| Compound | Symmetry | Method | Remark | Result |
|---|---|---|---|---|
| C14H16N2O3 | P-1 | r2SCAN+rVV10 shifted to the HSE06 gap | - | n(589 nm) at 13° from the a axis 1.57; principal refractive index at 589 nm (43° from b) 1.89; index of refraction at 589 nm for light polarized 22° from the c-axis 2.02 |
| tetragonal TiPd₅Al₂ | I4/mmm, #139 | r²SCAN | metallic, and in good metals electrons carry most of the heat | B/G 2.77; longitudinal elastic wave velocity (v_l) 5.45 km/s; transverse elastic wave velocity v_t 2.69 km/s; average sound velocity 3.02 km/s; Debye temp. 369 K; minimum lattice thermal conductivity 1.0 W/(m·K) |